Formula & Space group & System & Functional & Result \\
\hline
SrMgNi₄O₈ & I4̄m2, no. 119 & FM ordering & AM05 & largest local spin magnetic moment μ_spin 0.633 μ_B \\
HfSi₂N₄ & Cc, no. 9 & - & DFT-PBEsol & calculated minimum direct energy gap 2.013 eV \\